Calculated properties

| crystal | space group | case | functional | remark | ⁶⁷Zn Fermi contact parameter a [MHz] | Zn-67 anisotropic HFCC A_dip (A∥ = A_iso + 2A_dip) [MHz] |
|---|---|---|---|---|---|---|
| B4 ZnO | - | Cu-on-Zn substitution (CuZn), charge +1, spin 1, about C1 symmetry, nucleus: Zn with 4 O at 1.95 to 2.04 Å, 3.27 Å from the atom with the most spin | HSE06 | the isotropic part lacks core polarization | -3.85 | -0.49 |
| ZnGaInO4 | P2/m | W-vacancy pair (WIn–VZn), Ga and Zn ordered in rows, charge +2, spin 1/2, on the In site with 6 O at a mean 2.19 Å, about C1 symmetry, nucleus: Zn with 4 O at 1.97 to 2.00 Å, 2.0 Å from the atom with the most spin | r2SCAN on HSE06 geometries | not fully relaxed; the isotropic part lacks core polarization | -17.0 | -1.48 |